HSE06 predicts that MgZrIrNi in F-43m has a lowest optical phonon frequency at Γ (imaginary shown as negative) of 135.4 1/cm.
HSE06 predicts that SrCa3S4 in P4/mmm (-0.75% uniaxial strain along [110]) has a lowest optical phonon frequency at Γ (imaginary shown as negative) of 74.89 1/cm.
r2SCAN predicts that HfN in P-62m has a mass density of 12.55 g/cm^3, an average nearest-neighbor distance ⟨d_NN⟩ of 2.198 angstrom, a lattice constant a of 5.393 angstrom, a c lattice constant of 3.034 angstrom and a mean first-shell distance at the Hf site of 2.223 angstrom. Experiment gives HfN (Fm-3m) a density of 13.8 g/cm³.
HSE06 predicts that trigonal In4NAs3 in P3m1, no. 156 (under an applied pressure of 1.5 GPa) has a DOS near E_F (about ±0.2 eV) of 0.051 states/eV per atom.
PBEsol gives Ti2VSi2Ge in Cmmm a Debye temperature derived from elastic moduli of 427.8 K.
DD-PBE0 predicts that trigonal Cs6OSe2 in P-3m1, no. 164 (with the lattice vectors of Cs6OPo2) has a computed E_g^dir of 3.098 eV.
r2SCAN predicts that Fe5NiGa2 in I4/mmm has a mass density of 8.270 g/cm^3, an average nearest-neighbor distance ⟨d_NN⟩ of 2.521 angstrom, a lattice constant a of 5.041 angstrom, a c lattice constant of 7.544 angstrom, an average distance from Fe to its 12 nearest neighbors of 2.570 angstrom and an average distance from Ni to its 12 nearest neighbors of 2.570 angstrom.
N12 predicts that FePdPt2 in P4/mmm (+1.5% uniaxial strain along [110]) has an average volume per atom of 14.4 Å^3/atom.
PBEsol gives La4NiGa3 in Pmm2 a computed bandgap of 0.00 eV.
HSE06 gives Sr2Pt2Sn in Immm a computed bandgap of 0.00 eV.
PBEsol predicts that W4Nb3 in R3m has a DOS near E_F (about ±0.2 eV) of 0.491 states/eV per atom, a Hill shear modulus of 101.9 GPa, a modulus of elasticity (Hill average) of 270.4 GPa, a C11 of 390.6 GPa, a C12 of 188.4 GPa and a C13 of 203.0 GPa.
HSE06 predicts that ScZnCoGa in F-43m has a ΔH_f of -0.13 eV/atom.
QSGW gives trigonal YAlN2 in P3m1, no. 156 (ε_[1-100] = +3%, uniaxial) a computed bandgap of 3.44 eV.
PBEsol+SOC predicts that Rh5Ni in P4/mmm has a DOS near E_F (about ±0.2 eV) of 1.454 states/eV per atom.
PBEsol0 predicts that triclinic AlPS3Se in P1, no. 1 (+1.6% biaxial strain parallel to (001)) has a computed bandgap of 3.78 eV.
HSE06 predicts that tetragonal YHf2Rh3 in P4/mmm, no. 123 has a DOS near E_F (about ±0.2 eV) of 0.415 states/eV per atom.
r2SCAN+SOC gives delafossite PdCoO2 (+1.2% biaxial strain parallel to (0001)) an average volume per atom of 10.4 Å^3/atom.
PET-OMat-S (machine-learned potential) gives rhombohedral SnGe4S2Se3 in R3m, no. 160 a bulk elastic modulus of 34 GPa.
PBEsol predicts that monoclinic Nb2Co3Pd in C2, no. 5 has a bulk elastic modulus of 213 GPa.
PBEsol+DMFT predicts that L10 NbIr has a largest persistent d-electron local moment in the paramagnet of 0.088 μ_B, a largest equal-time local magnetic moment of any d shell of 1.714 μ_B and a quasiparticle mass renormalisation of 1.073.
WC gives cubic La7Al in Fm-3m, no. 225 (with the lattice vectors of La7In) a DOS near E_F (about ±0.2 eV) of 1.412 states/eV per atom.
HSE06 predicts that tetragonal TiNbGe in P4/nmm, no. 129 has a DOS near E_F (about ±0.2 eV) of 0.461 states/eV per atom.
LAK predicts that LuB2C2 in I4/mcm has a DOS near E_F (about ±0.2 eV) of 0.150 states/eV per atom.
OFR2 gives orthorhombic TiNbMo in Imma, no. 74 a DOS near E_F (about ±0.2 eV) of 1.148 states/eV per atom.
BEEF-vdW predicts that tetragonal K2TeBr4 in I4/mmm, no. 139 (remark: doubtful) has a hole conductivity effective mass (directional harmonic mean) of 5.590 mₑ.
LDA gives rhombohedral RbFeF6 in R-3m, no. 166 a maximum local spin moment of 2.301 μ_B.
PBEsol gives tetragonal TaNbRh4Al6 in I4/mmm, no. 139 (remark: without LO-TO splitting) a highest Γ-point phonon frequency of 399 1/cm.
r2SCAN+D3(BJ)-ATM+SOC predicts that monoclinic Pd5Zn in C2/m, no. 12 has an average volume per atom of 14.5 Å^3/atom.
r2SCAN predicts that trigonal MgCd3Te4 in P3m1, no. 156 has a ΔH_f of -0.69 eV/atom.
r2SCAN predicts that tetragonal Sr2GaO3H in I4mm, no. 107 has an average volume per atom of 13.6 Å^3/atom.
AM05 predicts that β-MoSi2 in P6222 (+3.6% shear strain between [1-100] and [0001]) has a computed bandgap of 0.00 eV.
r2SCAN gives Zr2PdBi3 in P-4m2 a mass density of 10.44 g/cm^3, an average nearest-neighbor distance ⟨d_NN⟩ of 2.996 angstrom, a lattice constant a of 4.079 angstrom, a c lattice constant of 8.755 angstrom and a mean first-shell distance at the Bi site of 3.034 angstrom.